Mg2GeSe4 (Pnma) by r²SCAN => bulk modulus K 48 GPa
MoCrP2 (Pmn21) by r²SCAN => bulk modulus K 120 GPa